ZrTiCoPd(110) surface (P4mm), 8.3 Å thick / DFT-HSE06 / electron work function: 3.80 eV